formula  symmetry  case  theory  calculated band gap [eV]
NiPt$_{3}$RhW(010) surface  Cmcm  14.0 Å thick layer  DFT-PBEsol  0.0